crystal	system	theory	shortest interfacial C-Ru bond, adsorbate C to substrate Ru [Å]
CH3 adsorbed on Ru(0001), with a quarter layer of O in hcp hollows (2×2)	coverage 0.99 per nm², intact	RPBE	2.33